Calculated properties

- InGaAs2(001) with a TiIr3 overlayer: r2SCAN interfacial energy σ 1.16 J/m2
- Pnma YScO3(100) on Cmc21 Rb2S3(100): r2SCAN+rVV10 with HSE06 band edges valence band offset ΔE_v (positive if lower in the substrate) -1.75 eV, conduction band offset ΔE_c (positive if lower in the substrate) 2.16 eV
- junction between InxAl1−xAs (x = 0.6875) and InP, strained to InP (001): HSE06 with spin–orbit coupling conduction band offset ΔE_c (positive if lower in the first layer) 0.039 eV, valence band offset ΔE_v (positive if lower in the second layer) 0.342 eV, theoretical energy gap of the first layer 1.003 eV, theoretical energy gap of the second layer 1.384 eV
- a-Si0.8Al0.2O1.63N0.18 on GaN: r2SCAN (remark: a learned potential made the glass) gate insulator density ρ_ins 2.386 g/cc, high-frequency dielectric constant of the insulator 2.345
- bcc Nb(110)/orthorhombic SiSe2(010): r2SCAN+rVV10 shortest film–substrate distance 2.45 Å, dipole potential step across the interface -0.21 eV
- hexagonal Zr(10-10)/monoclinic CuAl(10-1): r2SCAN+rVV10 interface separation energy 3.59 J/m2, shortest film–substrate distance 2.60 Å, work function difference (film minus the substrate) -0.79 eV
- Au(111)–BaO-terminated cubic perovskite-type BaSnO3(001) interface: r2SCAN+rVV10 interlayer distance at the interface 2.91 Å
- interfacial Cl interstitial, NiSi(212) on Si(001), 0.56×10¹⁴ per cm²: r2SCAN (remark: another sort of site lies lower; an idealized interface; this method failed its lab check) ΔSBH for electrons (doped − undoped) -0.07 eV
- a-Al2O3 with a crystalline Mo3WC4 metal gate, interfacial oxygen 4.5 nm⁻²: r2SCAN with HSE06 band edges (remark: a learned potential made the glass; doubtful) hole injection barrier 3.697 eV
- I impurity in W at T = 700 K: r2SCAN GB segregation free energy -2.360 eV, E_seg,min -3.271 eV, solute-induced volume change ΔV per solute atom 4.646 Å3
- Bi(0001)–TaN(110) (rock salt type) interface: r2SCAN+rVV10 interlayer distance at the interface 2.59 Å
- cubic SrTiO3(110) with a rhombohedral KHoS2(10-14) overlayer: r2SCAN+rVV10 with HSE06 band edges (remark: 4f levels left out) valence band offset ΔE_v (positive if lower in the substrate) 1.98 eV, conduction band offset ΔE_c (positive if lower in the substrate) 1.82 eV
- Zn on BeTe(110): r2SCAN with HSE06 band edges (remark: this method failed a lab check: a barrier's change between two contacts on one III–V crystal; this method failed a lab check: a barrier's change between two nitrides or other such compounds on Si or Ge) electron injection barrier 1.59 eV, hole injection barrier 0.81 eV
- P-3m1 PtTe2(0001) on Fm-3m PbS(100): r2SCAN+rVV10 shortest film–substrate distance 3.46 Å, dipole potential step across the interface 0.25 eV
- P63/mmc Cd(10-10) on P63mc ZnO(10-10): r2SCAN+rVV10 shortest film–substrate distance 2.25 Å, dipole potential step across the interface -0.68 eV
- orthorhombic HfSi(210)/rhombohedral CdCN2(01-12): r2SCAN+rVV10 (remark: this method failed a lab check: work of separation) interface separation energy 1.08 J/m2
- Ge(001) with a Zr5Ge3 overlayer: r2SCAN with HSE06 band edges electron injection barrier 0.56 eV, hole injection barrier 0.10 eV
- Ge(001) with an YNi overlayer: r2SCAN interfacial energy σ -1.19 J/m2
- NbPt2 on Si(111): r2SCAN interfacial energy σ -0.20 J/m2
- a-Al2O3 with a Pd3Al metal gate: r2SCAN with HSE06 band edges (remark: a learned potential made the glass; doubtful) hole injection barrier 3.659 eV
- a-Al2O3 with a crystalline Pt3Nb metal gate: r2SCAN (remark: a learned potential made the glass; this method failed its lab check) eWF 4.937 eV
- cubic Ge(110) with a cubic ZnSe(110) overlayer: HSE06 valence band offset ΔE_v (positive if lower in the substrate) -1.55 eV [experiment: the interface of Ge with ZnSe: valence band offset = 1.4 eV (Ge's edge is the higher, Ge overlayer on f substrate, photoemission)]
- cubic ScSe(100)/rhombohedral CdCN2(01-12): r2SCAN+rVV10 shortest film–substrate distance 2.15 Å, dipole potential step across the interface 0.35 eV
- tetragonal Ir3Si(101)/hexagonal Ti2AlC(0001): r2SCAN+rVV10 interface separation energy 6.28 J/m2, shortest film–substrate distance 2.43 Å, work function difference (film minus the substrate) 0.36 eV